First-principles data

harmonic transition-state theory on optB88-vdW//rev-vdW-DF2 predicts that the reaction SiH3Cl* → SiH2Cl* + H* on Co/Si-terminated CoSi(100) precovered with 4.3 PF3 per nm² (1.17 nm² cell) (remark: the same calculation in rev-vdW-DF2 missed its lab check on clean surfaces' barriers) has a log10 of the reverse rate constant in s⁻¹ at 300 °C, per site at unit coverages of 11.0 and a log10(reaction probability per collision from the gas) at 300 °C, site blocking by the layer ignored of 0.0.